DFT results

Q: What does r2SCAN give for a (100)-oriented YRuSi surface (P4/nmm, no. 129) (18.7 Å film)?
A: The density of states N(E) averaged over approximately EF ± 0.2 eV is 0.698 states/eV per atom.